DFT results

Q: What does GGA-PBEsol give for the band of the Si-O stretch of O bonded to Ru and Si (mixed with the Si-O stretch of OH bonded to Si; one mode per cell) at the reacting site before the step O-H* + O-Ru(EtCp)* → (O)2Ru* + EtCpH (earlier: Ru(EtCp)(dmpd) binds at O-H and loses dmpd as Hdmpd; dmpd = 2,4-dimethylpentadienyl) on amorphous SiO2 with 4.1 OH/nm² (1.5 nm² supercell) (remark: not checked against measurements; one small patch, and a learned potential made the glass)?
A: The infrared intensity I⊥ (per cell, field perpendicular to the surface plane) is 7.9 km/mol.